DFT results

We ran DFT-HSE06 on TaAlSrO$_{5}$ [C2/c] and found that its energy of formation is -3.16 eV per atom. We ran DD-r2SCANH with spin-orbit coupling on YLiS$_{2}$ [R$\bar{3}$m] and found that its computed band gap is 3.49 eV. When Al$_{2}$SiO$_{5}$ [I4$_{1}$/amd] is calculated with DFT-r2SCAN, the lattice thermal conductivity along a at 300 K by the Boltzmann equation in r2SCAN is 23.87 W/(m K), the lattice thermal conductivity along b at 300 K by the Boltzmann equation in r2SCAN is 23.87 W/(m K), the lattice thermal conductivity along c at 300 K by the Boltzmann equation in r2SCAN is 9.67 W/(m K), the free path beyond which half of the heat is carried at 300 K by the Boltzmann equation in r2SCAN is 29.9 nm, the mean lattice thermal conductivity with one isotope of each element at 300 K by the Boltzmann equation in r2SCAN is 19.17 W/(m K) and the share of the heat-carrying phonons' scattering that is by four-phonon collisions at 300 K by the Boltzmann equation in r2SCAN is 6.8 %. In the lab, Al2SiO5 (sillimanite, Pnma) shows a thermal conductivity of 9.09 W/(m K) (polycrystal, 298 K) and a thermal conductivity of 9.08 W/(m K) (298 K, natural). We ran DFT-HSE06 on β-zirconium molybdate and found that its computed least direct gap is 4.45 eV and its computed band gap with spin-orbit coupling is 4.35 eV. When In$_{3}$La$_{9}$C$_{2}$ [P$\bar{3}$m1] is calculated with DFT-r2SCAN, the bulk modulus is 44 GPa. When the (11$\bar{2}$0) Bi$_{3}$TeO$_{9}$B surface [P6$_{3}$] is calculated with DFT-r2SCAN, the surface energy is 0.67 J/m². We ran HSEsol on ordered Cd$_{0.75}$Zn$_{0.25}$Se [P$\bar{4}$3m] and found that its electronic permittivity is 6.28, its lowest optical vibration at Γ is 46 cm⁻¹ and its highest vibration at Γ, with the longitudinal shift is 224 cm⁻¹. We ran r2SCAN+rVV10 on BaSi [Cmcm] and found that its spin polarisation of the current, negative for the minority spin is 0.00 %, its root-mean-square Fermi velocity is 3.82 10⁵ m/s, its lowest plasma frequency of any direction is 1.15 eV, its resistivity times mean free path is 70.0 10⁻¹⁶ Ω m², its resistivity times mean free path, along the best axis is 39.1 10⁻¹⁶ Ω m² and its resistivity times mean free path, along the worst axis is 140.0 10⁻¹⁶ Ω m². When AlMoFe$_{2}$ [Fm$\bar{3}$m] is calculated with r2SCAN+DMFT at 600 K with a fixed double counting, paramagnetic, from the conductivity under 0.5 eV, the plasma energy of the conductivity under 0.5 eV by DMFT is 3.43 eV. When U2RuC2 [I4/mmm] is calculated with DFT-r2SCAN, the net moment is 0.00 μB per atom. When AuLuO$_{2}$ [R$\bar{3}$m] is calculated with a fit to the RPA's screening (on r2SCAN's bands), the inverse range of the screening is 1.39 Å⁻¹. When BaTa2O6 [Pbam] is calculated with DFT-r2SCAN, the lattice thermal conductivity along a at 300 K by the Boltzmann equation in r2SCAN is 2.56 W/(m K), the lattice thermal conductivity along b at 300 K by the Boltzmann equation in r2SCAN is 2.39 W/(m K), the lattice thermal conductivity along c at 300 K by the Boltzmann equation in r2SCAN is 8.76 W/(m K), the free path beyond which half of the heat is carried at 300 K by the Boltzmann equation in r2SCAN is 7.8 nm, the mean lattice thermal conductivity with one isotope of each element at 300 K by the Boltzmann equation in r2SCAN is 4.58 W/(m K) and the share of the heat-carrying phonons' scattering that is by four-phonon collisions at 300 K by the Boltzmann equation in r2SCAN is 7.6 %. When zinc-blende gallium(III) arsenide [F$\bar{4}$3m] is calculated with strained cells' stresses (r2SCAN), the longitudinal modulus, as AMSET was given it is 136 GPa. When IrAl$_{2}$O$_{6}$ [P4$_{2}$/mnm] is calculated with DFT-r2SCAN, the net moment is 0.00 μB per atom. We ran DFT-r2SCAN on AlScCO [P6$_{3}$mc] and found that its lattice thermal conductivity in its best direction at 300 K by the Boltzmann equation in r2SCAN is 27.71 W/(m K). We ran DFT-r2SCAN on K$_{7}$P [C2/c] (remark: the magnetic order is undecided) and found that its largest atomic moment is 0.14 μB, its magnetisation is 0.02 T and its size of the spin polarisation at Fermi level is 7 %. We ran r2SCAN+rVV10 on the (510) surface of AgZnGaTe3 [C2221] and found that its surface energy is 0.49 J/m². When vanadyl selenite [P2$_{1}$/c] is calculated with harmonic phonons (r2SCAN+U, with PBEsol+U's Born charges), the lowest optical phonon at Γ (negative if imaginary) by r2SCAN+U is 54 cm⁻¹, the highest phonon at Γ without the LO shift by r2SCAN+U is 897 cm⁻¹, the lowest phonon among the waves that double the cell (negative if imaginary) by r2SCAN+U is 33 cm⁻¹, the most imaginary phonon (negative, or 0 if there is none) by r2SCAN+U is 0 cm⁻¹, the top of the phonon spectrum by r2SCAN+U is 1023 cm⁻¹ and the mean phonon frequency by r2SCAN+U is 395 cm⁻¹. When NbCuO$_{3}$ [R3c] is calculated with DFT-HSE06, the highest vibration at Γ, without the longitudinal shift, in HSE06 is 866 cm⁻¹, the strength of the strongest infrared line in HSE06 is 1812 km/mol per formula unit, the strength per volume of all the infrared lines in HSE06 is 148.99 km/mol per Å³ and the share of the strongest infrared line in the strength of all, in HSE06 is 22 %. When Ba2MoO4 [I4/mmm] is calculated with DFT-r2SCAN, the net moment is 0.00 μB per atom. When the (11-22) surface of Bi3OTe3 [P63/m] is calculated with r2SCAN+rVV10, the surface energy is 0.41 J/m². When scheelite-type bismuth(III) arsenate is calculated with DD-r2SCANH with spin-orbit coupling, the computed band gap is 4.49 eV. We ran DFT-r2SCAN on Ti$_{6}$ZnN$_{4}$ [Cmcm] and found that its London penetration depth without defects in r2SCAN, with any correction for spin-orbit coupling is 87 nm, its coherence length without defects in r2SCAN, with any correction for spin-orbit coupling is 399 nm, its product of λ and the phonons' mean square energy in r2SCAN, with any correction for spin-orbit coupling is 634 meV² and its logarithmic mean energy of the phonons that couple is 31.2 meV. When Sn$_{2}$Cu$_{2}$Th [P4/nmm] is calculated with DFT-r2SCAN, the net moment is 0.00 μB per atom. When the (110) surface of rock-salt InAs [Fm-3m] is calculated with DFT-r2SCAN, the surface energy is 0.53 J/m². Measurements on InAs (F-43m) find a surface energy of 0.43 J/m² (single crystal, (110) face, indentation). When La5CoGa2 [Pbam] is calculated with isotropic Eliashberg theory in r2SCAN, the superconducting temperature by isotropic Eliashberg theory is 4.3 K. We ran DFT-r2SCAN on Cd$_{2}$Pt$_{3}$ [P4/m] and found that its net moment is 0.00 μB per atom. We ran DFT-r2SCAN on Tl$_{5}$Pd$_{3}$Sr$_{2}$ [Cmc2$_{1}$] and found that its volume is 24.8 Å³ per atom. We ran DFT-r2SCAN on the (1 0 0) WSi surface [P2$_{1}$3] and found that its work function is 4.35 eV. When the (3 2 1) Zn$_{2}$Ag$_{4}$Y surface [I4/mmm] is calculated with DFT-r2SCAN, the surface energy is 1.08 J/m². When Ti$_{2}$ON [R$\bar{3}$m] is calculated with DFT-r2SCAN, the computed band gap is 0.00 eV. When ZnCu$_{2}$SiSe$_{2}$S$_{2}$ [C2] is calculated with DFT-r2SCAN, the electronic permittivity is 7.48.